We ran PW91 on Sn₂SeTe₃ (Pm) (fixed Pt₂SeTe₃ cell) and found that its mean density of states in a window of roughly ±0.2 eV centred on EF is 0.441 states/eV per atom.
When BaCaCu₂O₄ (Amm2) (pressurized to 2 GPa) is calculated with PBE, the mean density of states in a window of roughly ±0.2 eV centred on EF is 0.190 states/eV per atom.
When HfTiN (Cmmm) (+3.6% strain along [001], no Poisson relaxation) is calculated with PBEsol, the mean density of states in a window of roughly ±0.2 eV centred on EF is 0.482 states/eV per atom, the strain energy is 21.94 meV/atom and the σ_uniaxial (tensile > 0) is 13.93 GPa.
We ran PBE on HfVO4 (I-4m2) (-3% biaxial strain in the (001) plane, other dimensions held) and found that its mean density of states in a window of roughly ±0.2 eV centred on EF is 0.519 states/eV per atom, its DOS spin polarization near EF is 95.33 %, its largest atomic spin magnetic moment is 1.001 μ_B, its strain energy is 36.43 meV/atom and its direction-averaged in-plane stress σip (positive for tension) is -16.31 GPa.
We ran r²SCAN+D3(BJ) on Cu₂AuIn (F4̄3m) and found that its mean density of states in a window of roughly ±0.2 eV centred on EF is 0.250 states/eV per atom and its average electron speed at the Fermi level is 13.51 10⁵ m/s.
When AgIn (Pm-3m) is calculated with WC, the mean density of states in a window of roughly ±0.2 eV centred on EF is 0.394 states/eV per atom and the average electron speed at the Fermi level is 12.03 10⁵ m/s.
When Mo₆InAs (Pm3̄) is calculated with LDA, the mean density of states in a window of roughly ±0.2 eV centred on EF is 0.527 states/eV per atom.
When Ni₂Ge (P6₃/mmc) (under biaxial strain of +2% in the (0001) plane, other dimensions fixed) is calculated with WC, the mean density of states in a window of roughly ±0.2 eV centred on EF is 0.641 states/eV per atom, the strain energy is 12.94 meV/atom and the direction-averaged in-plane stress σip (positive for tension) is 8.620 GPa.
We ran MS2 on ZrNb₂N₃ (I4/mmm) and found that its mean density of states in a window of roughly ±0.2 eV centred on EF is 0.393 states/eV per atom.
When L12 PdCu₃ is calculated with PBEsol, the mean density of states in a window of roughly ±0.2 eV centred on EF is 0.382 states/eV per atom and the average electron speed at the Fermi level is 6.179 10⁵ m/s.
When WSnSe₂Te₂ (P3m1) is calculated with PBE, the mean density of states in a window of roughly ±0.2 eV centred on EF is 0.359 states/eV per atom.
We ran optB88-vdW on InGa₂AlSe₆ (R3) (biaxially strained by +1.6% in the (0001) plane) (remark: doubtful) and found that its mean density of states in a window of roughly ±0.2 eV centred on EF is 0.017 states/eV per atom.
When BeAl (P6̄m2) is calculated with r2SCAN, the mean density of states in a window of roughly ±0.2 eV centred on EF is 0.370 states/eV per atom and the average electron speed at the Fermi level is 12.37 10⁵ m/s.
When L11 NiCu (under biaxial strain of +2% in the (0001) plane, other dimensions fixed) is calculated with WC (remark: doubtful), the mean density of states in a window of roughly ±0.2 eV centred on EF is 0.908 states/eV per atom.
We ran PBE+D3(BJ) on Ti₂SiTe₆ (C2/m) (biaxially strained by -2% in the (001) plane) and found that its mean density of states in a window of roughly ±0.2 eV centred on EF is 0.475 states/eV per atom and its direction-averaged in-plane stress σip (positive for tension) is -2.141 GPa.
When CoPtGe₂ (P2₁) is calculated with revPBE, the mean density of states in a window of roughly ±0.2 eV centred on EF is 0.465 states/eV per atom.
We ran PBE on ZnBC (P6̄m2) and found that its mean density of states in a window of roughly ±0.2 eV centred on EF is 0.241 states/eV per atom.
When Ta₂TiVC₄ (P2/m) (biaxially strained by +1% in the (001) plane) is calculated with PBEsol, the mean density of states in a window of roughly ±0.2 eV centred on EF is 0.405 states/eV per atom, the strain energy is 3.830 meV/atom and the direction-averaged in-plane stress σip (positive for tension) is 6.215 GPa.
When MnFe₃ (Cmmm) is calculated with PBE, the mean density of states in a window of roughly ±0.2 eV centred on EF is 1.028 states/eV per atom, the average electron speed at the Fermi level is 3.011 10⁵ m/s, the DOS spin polarization near EF is 46.04 % and the largest atomic spin magnetic moment is 2.297 μ_B.
When KLaSn₂Te₆ (P4/mmm) is calculated with r2SCAN (remark: doubtful), the mean density of states in a window of roughly ±0.2 eV centred on EF is 0.382 states/eV per atom.
We ran PBEsol on MnCo (P6̄m2) and found that its mean density of states in a window of roughly ±0.2 eV centred on EF is 1.299 states/eV per atom and its average electron speed at the Fermi level is 3.180 10⁵ m/s.
When Sr₂RuNbO₆ (C2/m) is calculated with RPBE, the mean density of states in a window of roughly ±0.2 eV centred on EF is 0.328 states/eV per atom, the DOS spin polarization near EF is -81.96 % and the largest atomic spin magnetic moment is 0.720 μ_B.
When CaZn2Cu3 (Cmmm) (-1.5% uniaxial strain along [100]) is calculated with PBE (remark: doubtful: the k-mesh, or the interpolation on it, may be too coarse), the mean density of states in a window of roughly ±0.2 eV centred on EF is 0.463 states/eV per atom.
When FeRuCo₂Ni₂ (Pm) (uniaxially strained by +2% along [010]) is calculated with PBEsol, the mean density of states in a window of roughly ±0.2 eV centred on EF is 1.396 states/eV per atom, the DOS spin polarization near EF is -25.71 % and the largest atomic spin magnetic moment is 2.370 μ_B.
When WRuO₄ (P6̄m2) is calculated with PBE+D3(BJ), the mean density of states in a window of roughly ±0.2 eV centred on EF is 0.625 states/eV per atom, the DOS spin polarization near EF is 26.50 % and the largest atomic spin magnetic moment is 0.515 μ_B.
We ran PBEsol on WAlN2 (P3m1) (+3% biaxial strain in the (0001) plane) and found that its mean density of states in a window of roughly ±0.2 eV centred on EF is 0.731 states/eV per atom and its average electron speed at the Fermi level is 2.289 10⁵ m/s.
We ran LAK on InGa (Aem2) (+2.4% strain along [001], no Poisson relaxation) and found that its mean density of states in a window of roughly ±0.2 eV centred on EF is 0.194 states/eV per atom.
When TiWCu2 (P4/mmm) is calculated with revPBE, the mean density of states in a window of roughly ±0.2 eV centred on EF is 1.027 states/eV per atom and the average electron speed at the Fermi level is 3.351 10⁵ m/s.
We ran r2SCAN on MoReTe₄ (P6̄m2) and found that its mean density of states in a window of roughly ±0.2 eV centred on EF is 0.321 states/eV per atom, its DOS spin polarization near EF is 77.48 % and its largest atomic spin magnetic moment is 1.003 μ_B.
We ran r²SCAN+rVV10 on Sn₅Ge₂Si₃ (R3m) (uniaxially strained by +3% along [0001]) and found that its mean density of states in a window of roughly ±0.2 eV centred on EF is 0.096 states/eV per atom.
We ran WC on rock-salt ScN (Fm3̄m) (uniaxially strained by +0.5% along [001]) and found that its mean density of states in a window of roughly ±0.2 eV centred on EF is 0.026 states/eV per atom, its strain energy is 0.316 meV/atom and its σ_uniaxial (tensile > 0) is 1.861 GPa.
We ran rev-vdW-DF2 on LiPd₂Mg (Fm3̄m) and found that its mean density of states in a window of roughly ±0.2 eV centred on EF is 0.187 states/eV per atom and its average electron speed at the Fermi level is 10.75 10⁵ m/s.